r2SCAN+rVV10 run on a regular As-As bond near the interface of Al2O3 on As-terminated In0.5Ga0.5As(001), 1.2 Å into the In0.5Ga0.5As from interface 2, the lower As-terminated (001) face of In0.5Ga0.5As against Al2O3, total charge 0, reaction: As-As + H2O → As-OH + H-As (remark: one path at one site in one model; an end point may not be fully relaxed; not checked against measurements) finished: final-state energy, E_FS, with the bare neutral site and H2O in the gas phase as the energy zero = 0.16 eV
LAK on r2SCAN geometries run on amorphous gallium zinc oxide with an atomic Ga:Zn ratio of 5:1, Ga atom (neighbours O at 1.83, 1.84, 1.85 and 1.91 Å; H at 1.94 Å; nearest metal Zn at 2.90 Å; 1.94 Å from the defect) at interstitial H (charge 0; as H on metal; nearest metals Zn at 1.9 Å, Ga at 1.9 Å, Ga at 2.2 Å, Ga at 2.9 Å and Zn at 2.9 Å) (remark: a learned potential made the glass; this form is never the stable one in HSE06) finished: atomic s spin population ρ_s in the PAW sphere = -0.004 electrons, p spin population ρ_p inside the atom's PAW sphere = 0.000 electrons, d-orbital spin population in the atom's PAW sphere = 0.013 electrons
r²SCAN run on fcc Al grain boundary (Σ11, asymmetric tilt, planes (77-1)/(-5-57), rotation axis [1-10]) finished: radius of the largest sphere that contains no nucleus = 2.24 Å
PBEsol on HSE06 geometries run on 4H-carborundum, defect pair of a C vacancy and a H interstitial (V_C–H_i), 4H polytype, charge 0, spin 1/2, on the quasi-cubic site of C, about Cs symmetry, nucleus: Si with 4 C at 1.88 to 1.90 Å, 3.14 Å from the atom with the most spin (remark: the isotropic part lacks core polarization) finished: ²⁹Si a_iso = -12.7 MHz, b(²⁹Si) (A∥ = a + 2b) = -1.10 MHz
B3LYP-D4/C-PCM run on Ge–Ge bond scission by HF2⁻ in water for the germanium model cluster GeH(GeH3)(OH)–GeH3, direct mechanism with no adduct intermediate, 3 additional explicit waters, etchant concentration 1 mol/L (remark: this method missed its lab check; ωB97M-V's barriers for Ge and SiGe are far above those from measured etch rates) finished: ΔG(lower → upper point) at T = 25 °C using the barrier-determining pair from ωB97M-V = 131.2 kJ mol⁻¹
DD-RSH-CAM run on trigonal tellurium (P3121), substitutional I atom (I_Te) (remark: this method missed its lab check) finished: most positive stable charge state = 1 e, lowest thermodynamically stable charge state = 0.00 e
RPBE on rescaled rev-vdW-DF2 geometries run on O-doped Ir(111) (one substitutional O in the topmost layer), O moves off-site on relaxation (remark: the same calculation in rev-vdW-DF2 missed its lab check on pure metals) finished: O_Ir defect formation energy with chemical potentials from gas-phase H2O minus H2 for O and the elemental solid for Ir = 2.06 eV, energy of the impurity at this site relative to the same kind of site 4.4 Å deep (negative means more stable here) = -2.37 eV
RPBE//r2SCAN+rVV10 run on initially bare Cu(110), after adsorbing 5.6 S per nm², reaction H2S(g) → S(surface) + H2(g), 0.72 nm² cell (remark: r2SCAN+rVV10 missed its lab check) finished: mean differential reaction energy over the range from zero to this coverage = -1.15 eV
rev-vdW-DF2 run on dissociation of Mo(NH3)(PF3)* into Mo(PF3)* and NH3* on Mo/N-terminated β-Mo2N(001) finished: Mo-N separation at the saddle point for the dissociating bond = 2.53 Å, rigid-slab imaginary frequency at the first-order saddle point, given as a positive number = 110 cm⁻¹, q_Bader(ads) at the TS = -0.10 e, zero-point vibrational energy correction to the forward reaction barrier = -0.04 eV
r2SCAN+rVV10//rev-vdW-DF2 run on the reaction Ru(chd)(CO)3* → Ru(CO)3* + chd* on Ru(0001) precovered with 3.8 NH per nm², 1.59 nm² cell, chd: 1,3-cyclohexadiene (remark: the same calculation in rev-vdW-DF2 missed its lab check on clean surfaces' barriers; the barrier may be too high, as the path starts above the reactants' lowest state; only an estimate, as no saddle converged; the clean surface's value is doubtful) finished: ΔE_TS relative to the clean surface (gas-phase reference for both) = 1.53 eV
B2GP-PLYP-D3(BJ)//ωB97X-D3(BJ) run on formation of the GeHCl2⁺/F⁻ ion pair in electron collisions with free GeHFCl2 molecules (remark: not checked against measurements) finished: thermochemical threshold at 0 K = 10.07 eV
rev-vdW-DF2 run on CH2NH(a) → CH2N(a) + H(a) on CoAl(110)-Al/Co (remark: this method missed its lab check) finished: E_TS − E_IS, with the adsorbed reactant as initial state = 0.63 eV, saddle-point energy with respect to the gaseous reactant = -1.38 eV
r2SCAN ΔSCF on r2SCAN+rVV10 geometries run on amorphous SiO2 with 4.1 OH groups/nm², C atom (in a molecule with no bond to the surface; bonded to H and 2 N; C-N 1.33 Å) of intact adsorbed 1,2,4-triazole, surface coverage 0.69 nm⁻² (remark: not checked against measurements; one small patch, and a learned potential made the glass; the surface is metastable, as it has a lower form) finished: core-level C 1s binding-energy shift (relative to C bonded to H and 2 N in gaseous triazole, 1.32 and 1.34 Å from its heavy neighbours) = 0.12 eV, initial-state part of the C 1s shift (relative to C bonded to H and 2 N in gaseous triazole, 1.32 and 1.34 Å from its heavy neighbours) = 0.93 eV, final-state (screening) part of the C 1s shift (relative to C bonded to H and 2 N in gaseous triazole, 1.32 and 1.34 Å from its heavy neighbours) = -0.81 eV
r2SCAN-D4//ωB97X-D3(BJ) run on the gas-phase dissociative ionization e⁻ + MoCl(NMe2) → MoCl + NMe2⁺ + 2 e⁻ (remark: not checked against measurements; a ground state's spin is unsure; the ion is taken intact, though it has a lower isomer) finished: thermochemical threshold at 0 K = 11.51 eV
r2SCAN ΔSCF on r2SCAN+rVV10 geometries run on clean α-Al2O3(0001), surface Al atom (bonded to 3 O, and to C of the adsorbate; 0.5 Å above the adsorbate-free surface's top heavy atom; one of 2 alike) beside intact adsorbed MgCp2, surface coverage 0.73 nm⁻² (remark: its lab check passed, but had no case like this; partly dissociated, with a bond stretched by over 18%; its calibration, in a metal, may not carry over) finished: E_B(Al 2p3/2) (adsorbate-free surface E_vac = 0, calibrated to one experimental line) = 78.09 eV
ωB97M-V/SMD//B3LYP-D4 with no outer waters and a literature proton hydration energy run on loss of H⁺ from [Pb(C3H4N2)(H2O)3]²⁺ to form [Pb(C3H4N2)(OH)(H2O)2]⁺ in aqueous solution, ligand, in any protonation state: imidazole (remark: this method missed its lab check; the method's mean absolute error on like measurements is 4.1 log units) finished: −log₁₀ K_a (T = 25 °C) = 6.0, standard-state reaction Gibbs free energy (25 °C) = 34.4 kJ mol⁻¹
r2SCAN+rVV10//rev-vdW-DF2 run on the reaction AlH3(N(CH3)3)* → AlH3* + N(CH3)3* on W(110) (remark: this method puts whole depositions too far uphill) finished: reaction energy at infinite separation of the adsorbed species = 0.62 eV
HSE06-D3(BJ)//r2SCAN+rVV10 run on clean Si(001)-2×1, with one Sb atom just under the site, reaction BH3(g) → BH2* + H* (dissociative adsorption) at the two atoms of one dimer (bare Si and bare Si), 2.36 nm² cell (remark: r2SCAN+rVV10 missed its lab check on barriers; a barrierless path may exist; its electronic state is in doubt) finished: activation barrier from the adsorbed state = 0.10 eV, relative energy of the transition state (zero = separated reactants) = -1.92 eV, activation energy of the reverse reaction = 0.01 eV
r2SCAN on HSE06 geometries run on magnesia (MgO), N substitutional on O (N_O), charge +2, spin 1/2, about C2v symmetry, nucleus: Mg with 5 O at 1.93 to 2.16 Å and 1 N at 1.98 Å, 1.98 Å from the atom with the most spin, mean of 2 alike (remark: this charge is never the stable one) finished: ²⁵Mg nuclear quadrupole coupling constant = 11.3 MHz, spin-up minus spin-down electron count in the atom's Voronoi cell = -0.004 electrons
r²SCAN run on amorphous multicomponent oxide with In, Ga and Zn cations in a mole ratio of 2:1:2, Ga atom (bonded to 4 O; 3.94 Å from the defect) at an O vacancy (charge 0; the missing O was bonded to 2 In and 2 Zn; nearest metals Zn at 1.6 Å, Zn at 1.7 Å, In at 1.9 Å, In at 2.6 Å and Ga at 3.4 Å) (remark: such values missed their lab check; a learned potential made the glass) finished: ⁷¹Ga quadrupolar coupling constant C_Q = -9.1 MHz, EFG asymmetry parameter η = 0.64
scalar-relativistic r2SCAN run on an isolated pair of neutral Ne and I atoms, lowest electronic state found, spin-unrestricted finished: N_α − N_β at R = 1.1 Å = 1, N_α − N_β at R = 1.2 Å = 1, N_α − N_β at R = 1.3 Å = 1, N_α − N_β at R = 1.4 Å = 1, N_α − N_β at R = 1.5 Å = 1, N_α − N_β at R = 1.6 Å = 1
r²SCAN run on In2O3 in the amorphous state, In atom (bonded to 6 O; to 5 O without the defect; 3.70 Å from the defect) at an O vacancy holding two H (charge +2; as one H on metal and a hydroxyl; the missing O was bonded to 4 In; nearest metals In at 1.9 Å, In at 2.2 Å, In at 2.3 Å, In at 2.5 Å and In at 3.7 Å) (remark: such values missed their lab check, which had only other elements; a learned potential made the glass) finished: nuclear quadrupole interaction constant C_Q(¹¹⁵In) = -320 MHz, EFG asymmetry parameter η = 0.72
PBE0-D3(BJ)/SMD//B3LYP-D4 run on aq. reaction producing SiF(OH)(SiH3)(SnH3) + H2 from HF + SiH(OH)(SiH3)(SnH3), un-ionized molecules at 1 M in pure water, without explicit solvation (remark: checked against only a few measurements; the continuum hydrates HF too weakly) finished: reaction Gibbs energy Δ_rG at 25 °C = -96.8 kJ mol⁻¹
r²SCAN run on m-hafnium dioxide, Ta substitutional on Hf (Ta_Hf), ground-state structure at each charge state q (remark: the supercell may bias an open shell's anisotropy; not checked against measurements) finished: dE_f/dε for biaxial strain in the (001) plane, tension positive, q = 0 = 48 meV/%, dE_f/dε (uniaxial stress ∥ [100], tensile ε > 0, q = 0) = 6 meV/%